First-principles data

Within LAK on r²SCAN geometries, a Zn atom (bonded to 4 O; 3.33 Å from the defect) at an O vacancy holding one H (charge -1; as H on metal; the missing O was bonded to 3 In and 1 Ga; nearest metals Ga at 2.0 Å, In at 2.2 Å, In at 2.3 Å, In at 2.7 Å and In at 3.0 Å) in amorphous InGaZnO<sub>4</sub> with a low mass density of 5.53 g cm⁻³ (remark: such values missed their lab check; a learned potential made the glass; metals trap two of the electrons, and in HSE06 such forms are almost never as stable as charge +1) is found to have an electric quadrupole interaction constant C_Q(⁶⁷Zn) of 16.8 MHz.